Calculated properties

Task: estimate the r2SCAN with HSE06 band edges result for Au at an interstitial site (Au(i)) in α-quartz germanium dioxide (remark: a lower state may be missing; spin-orbit coupling matters here, and is left out; less sure for a partly filled d or f shell; an unsure finite-size correction; the carriers may be the host's own; a charge may not be stable; the host's gap may be too narrow).
Answer: charge-state transition level (2+/3+) referenced to the VBM 0.81 eV and charge-state transition level (2+/3+) under the CBM 4.67 eV

Q: What does HSE give for Ti on Hf's site next to interstitial O in HfO2 (Pca21) (charge -1, spin 1/2, about C1 symmetry, nucleus: Hf with 8 O at 2.08 to 2.46 Å, 2.09 Å from the atom with the most spin) (remark: this charge is never the stable one; the electron may be partly the host's own; the isotropic part lacks core polarization)?
A: The ¹⁷⁷Hf Fermi contact hyperfine interaction is -23.9 MHz and the dipolar ¹⁷⁷Hf hyperfine coupling constant T (A∥ = a_iso + 2T) is 0.84 MHz.

Q: What does HSE06 on r2SCAN geometries give for an In atom (neighbours O at 2.17, 2.17, 2.20, 2.20 and 2.20 Å; H at 1.94 Å; nearest metal Zn at 2.99 Å; 1.94 Å from the defect) at an O vacancy holding one H (charge 0; as H on metal; the missing O was bonded to 2 In and 1 Ga; nearest metals Ga at 1.7 Å, In at 2.0 Å, In at 2.4 Å, Ga at 3.3 Å and Zn at 3.4 Å) in non-crystalline InGaZnO4 formed by cooling at 3 kelvin per picosecond (remark: a learned potential made the glass; it may ionize in a larger cell; this form is never the stable one in HSE06)?
A: The s-projected atomic spin population (PAW sphere) is 0.018 electrons, the p contribution to the atom's net spin in its projector augmented-wave (PAW) sphere is 0.016 electrons and the spin-up minus spin-down d occupation in the atom's PAW sphere is 0.004 electrons.

Task: estimate the ωB97M-V/SMD//B3LYP-D4 result for HF2⁻-mediated Y–O bond scission in the Y2O3 model cluster Y(OH)2(H2O)-OY(OH)2(H2O) in water (microsolvated by 3 extra waters, 1 mol/L etchant, metal binds the entering ligand first) (remark: this method missed its lab check; includes the metal's uptake of water; the metal may hold too few waters; forms with a further bridge, which can be much lower, were left out).
Answer: relative Gibbs energy of the post-reaction complex (25 °C, separated reactants as zero) -112.2 kJ/mol

Q: What does r²SCAN give for the 15 O atoms (those within 4 Å of the defect) at an O vacancy holding two H (charge 0; as two H on metals; the missing O was bonded to 4 In; nearest metals In at 2.1 Å, In at 2.2 Å, In at 2.3 Å, In at 2.4 Å and Ga at 3.2 Å) in amorphous multicomponent oxide with In, Ga and Zn cations in a mole ratio of 4:1:1 (remark: not checked against measurements; a learned potential made the glass)?
A: The mean O 1s ΔBE (initial state, same atoms, defective minus defect-free) is 0.02 eV.

Task: estimate the r2SCAN on HSE06 geometries result for Al at the Si position complexed with Na at an interstitial site (Al(Si)–Na(i)) in α-quartz silica (charge -1, spin 1/2, about C1 symmetry, nucleus: Si with 4 O at 1.65 to 1.78 Å, with the most spin) (remark: this charge is never the stable one; the isotropic part lacks core polarization).
Answer: isotropic part of the ²⁹Si hyperfine tensor -1035 MHz and A_dip(²⁹Si) (A∥ = A_iso + 2A_dip) -41.2 MHz

Task: estimate the HSE06 ΔSCF result for a Si atom (bonded to 1 O at 1.66 Å and 3 Si at 2.38 to 2.47 Å; 2.0 Å from the defect's centre; 0.4 Å into the Si0.75Ge0.25 from the Si0.75Ge0.25/SiO2 interface at the channel's upper face) at an O vacancy with added F (charge -1; 0.6 Å into the amorphous SiO2 from the Si0.75Ge0.25/SiO2 interface at the channel's upper face) in a stack of HfO2/SiO2 on strained Si0.75Ge0.25(001) lattice-matched in plane to Si (remark: atoms' shifts narrowly missed their lab check; one small model of the interface; the alloy is an ordered stand-in; the frozen core made Si's shifts 12% too large in test molecules).
Answer: shift in the silicon 2p core-electron binding energy from its mean inside the pristine Si0.75Ge0.25 0.57 eV

Q: What does r2SCAN+rVV10 give for a free-standing (101) film of 8 cation layers cut from polar orthorhombic (Pca21) ZrO2 (polar axis c, with 1 HF taken up on each face per 37 Å² cell) (remark: not checked against measurements; it may have no barrier to the lower form; only metastable)?
A: The interlayer relaxation between cation layers 1 and 2 relative to the bulk (numbered from the positive polar surface) is -16.7 %, the interlayer relaxation between cation layers 2 and 3 relative to the bulk (numbered from the positive polar surface) is 7.3 %, the interlayer relaxation between cation layers 3 and 4 relative to the bulk (numbered from the positive polar surface) is -1.6 %, the interlayer relaxation between cation layers 4 and 5 relative to the bulk (numbered from the positive polar surface) is 1.6 %, the interlayer relaxation between cation layers 5 and 6 relative to the bulk (numbered from the positive polar surface) is 0.3 % and the interlayer relaxation between cation layers 6 and 7 relative to the bulk (numbered from the positive polar surface) is 6.0 %.

Task: estimate the r²SCAN result for the N_i–N_i defect pair in ruthenium aluminide (RuAl) (Pm-3m) (CsCl structure type, 108-site supercell model, r = 2.43 Å, 1 common host neighbor, both N atoms next to 2 Al and 2 Ru).
Answer: change in relaxation volume upon pair formation 0.7 Å³, largest shift in position of any host atom 0.39 Å, q_Bader(N) -1.63 e and nearest N–Al separation 1.79 Å

Task: estimate the HSE06-D3//r2SCAN+rVV10 result for acetylacetone (enol) adsorbed on β-Si3N4(10-10) with 4.5 NH2 and 4.5 NH per nm² (intact molecule, surface coverage 0.76 nm^-2) (remark: not checked against measurements; at best metastable, as a reacted form is lower in r2SCAN+rVV10).
Answer: adsorption energy (negative if bound) -0.94 eV

Q: What does PBEsol ΔSCF on r2SCAN+rVV10 geometries give for an F atom (bonded to Ga of the surface) of reacted hexafluorobutadiene (split into F (on Ga) and C4F5 (on Ga and O)) on clean β-Ga2O3(010) slab (adsorbate coverage of 0.73 per nm²) (remark: its lab check passed, but had no case like this; the surface is metastable, as it has a lower form; other products may be lower)?
A: The F 1s core-level binding energy (CLBE, from the surface's pre-adsorption vacuum level, aligned to one measured peak) is 689.88 eV.

Task: estimate the CCSD(T) with measured sublimation enthalpies result for the reaction Ir(hfac)(CO)2(g) + 9/2 H2(g) + 3/2 O2(g) → Ir(s) + CF3CHO(g) + CO2(g) + 3 CO(g) + CH4(g) + H2O(g) + 3 HF(g) (hfac: hexafluoroacetylacetonate).
Answer: enthalpy of reaction at 298 K -7.72 eV

Task: estimate the transition-state theory on RPBE//r2SCAN+rVV10 result for the ligand transfer O* + POCl3 → O-POCl2* + Cl*, which hands Cl to a top In atom (originally bonded to 5 O) on pristine bixbyite In2O3(111) surface (surface area of 1.78 nm² per cell) (remark: not checked against measurements; the ligand ends on another atom; this method's largest rise lies between other states).
Answer: log10 of the gas-surface reaction rate per open site in s⁻¹ at 1 Torr and 350 °C, gas phase as the initial state -4.4

Task: estimate the r²SCAN result for a Zn atom (bonded to 4 O at 1.90 to 2.11 Å) in non-crystalline In-Zn oxide of metal composition In:Zn = 2:1 (defect-free, melt-quenched sample 7) (remark: such values missed their lab check; a learned potential made the glass; the sign means little, as η is near 1).
Answer: ⁶⁷Zn NMR quadrupolar coupling parameter C_Q 22.3 MHz and EFG tensor asymmetry 0.97

Task: estimate the r2SCAN on HSE06 geometries result for Hf at the Al position complexed with Si at the Al position (Hf(Al)–Si(Al)) in theta-alumina (charge -1, spin 1/2, on the Al site with 4 O at a mean 1.77 Å and the Al site with 6 O at a mean 1.93 Å, about Cs symmetry, nucleus: O with 3 Al at 1.78 to 1.82 Å, 3.31 Å from the atom with the most spin) (remark: in a test radical the isotropic part was over 25% off the all-electron value).
Answer: isotropic part of the ¹⁷O hyperfine tensor -110 MHz and electron–nuclear dipolar coupling constant T for ¹⁷O (A∥ = A_iso + 2T) -11.1 MHz

Q: What does HSE give for a Si vacancy near the interface of SiO2 on Si0.75Ge0.25(001) strained to Si (3.5 Å into the Si0.75Ge0.25 from interface 1, at a site bonded to 1 Ge + 3 Si) (remark: one site in one model; a nearby site is lower; a lower state of another sort isn't counted; includes a wider rearrangement of the stack; not converged with the cell's size; this method missed its lab check)?
A: The ε(0/-1) − E_VBM, Si0.75Ge0.25 is 0.43 eV, the EC − Et (0/-1, Si0.75Ge0.25) is 0.49 eV, the ε(0/-1) − E_VBM, a-SiO2 is 4.16 eV, the trap depth below the conduction band of amorphous SiO2, 0/-1 transition is 3.31 eV, the ε(-1/-2) − E_VBM, Si0.75Ge0.25 is 0.75 eV and the EC − Et (-1/-2, Si0.75Ge0.25) is 0.17 eV.

Task: estimate the DD-PBE0 on HSE06 geometries result for In at the Ga position complexed with Mn at the Ga position (In(Ga)–Mn(Ga)) in wurtzite gallium nitride (q = +2, S = 1, approximate C1 symmetry).
Answer: total gallium spin population 0.10 electrons, total indium spin population 0.01 electrons, total manganese spin population 2.08 electrons and total nitrogen spin population -0.18 electrons

Task: estimate the LAK on r2SCAN geometries result for an O atom (bonded to 3 Ga; 3.27 Å from the defect) at an O vacancy holding one H (charge +1; as H on metal; the missing O was bonded to 1 In and 2 Ga; nearest metals Ga at 1.7 Å, Ga at 1.8 Å, In at 2.6 Å, Ga at 3.3 Å and In at 3.7 Å) in non-crystalline In-Ga oxide of metal composition In:Ga = 1:5 (remark: such values missed their lab check; a learned potential made the glass).
Answer: ¹⁷O QCC (C_Q) 5.19 MHz

Q: What does harmonic transition-state theory on rev-vdW-DF2 give for Rh(CO)2* dissociation into Rh(CO)* and CO* on Rh(100) (remark: this method missed its lab check on barriers; an earlier saddle may be higher)?
A: The log10(k1/s⁻¹), forward step, T = 200 °C is 10.3, the log10(k1/s⁻¹), forward step, T = 300 °C is 10.6, the log10(k1/s⁻¹), forward step, T = 400 °C is 10.8 and the log10(k_rev/s⁻¹) at 300 °C, per site at unit coverages is 11.8.

Task: estimate the TASK result for near-interface V_Ga, fully strained (pseudomorphic) Al0.25Ga0.75N on GaN(0001) (GaN (000-1) N-face against Al0.25Ga0.75N, interface 2, 6.1 Å into Al0.25Ga0.75N, site bonded to 4 N) (remark: one site in one model; the defect moves or rebonds away from this site; includes a wider rearrangement of the stack; not converged with the cell's size; the same calculation in HSE06 missed its lab check).
Answer: spacing of the (q/q−1) and (q+1/q) charge transition levels, U_eff = ε(q/q−1) − ε(q+1/q), at q = +3 1.01 eV

Q: What does LAK + Landauer transport give for Sn solute at the (10-13)[1-210] STGB in hcp Ru (substitutional at Ru site, 2.25 solute atoms/nm²) (remark: the same calculation in r2SCAN missed its lab check on pure metals' clean boundaries; may not be converged)?
A: The change in specific resistance relative to the clean grain boundary is 0.206 fΩ m², the specific resistance is 0.524 fΩ m², the mean electron reflectivity is 48.1 % and the areal Landauer conductance is 0.9168 ×10¹⁵ S/m².

Task: estimate the r2SCAN+rVV10 on rescaled r2SCAN geometries result for F bound to the V vacancy in vanadium disilicide (VSi2) (P6222) (F in 3-fold Si coordination) (remark: not checked against measurements).
Answer: interstitial F–vacancy binding energy without zero-point correction (positive = attractive) 2.71 eV and vacancy trap binding energy for the fluorine interstitial (attraction positive, r2SCAN ZPVE included) 2.74 eV

Task: estimate the HSE result for Ga at the Al position complexed with S at the N position (Ga(Al)–S(N)) in wurtzite aluminum nitride (minimum-energy configuration at every charge state) (remark: not checked against measurements).
Answer: relaxation volume in charge state 0 16.5 Å³, formation energy sensitivity to equibiaxial tensile strain in the (001) plane for the defect with charge 0, ∂E_form/∂ε -273 meV/%, minimum ∂E_form/∂ε over orientations, uniaxial tension along [100] with lateral relaxation, charge state 0 -102 meV/% and highest slope of formation energy vs. tensile strain among defect orientations, uniaxial stress along [100], charge 0 -94 meV/%

Task: estimate the r2SCAN+rVV10 result for Zr(NEtMe)4 adsorbed on Si(100)-(2×1), with one NH2 and one H on each dimer, and every NH2 on the same side of the row (intact molecule, surface coverage 0.42 nm^-2) (remark: not checked against measurements).
Answer: adsorption energy (negative if bound) -0.95 eV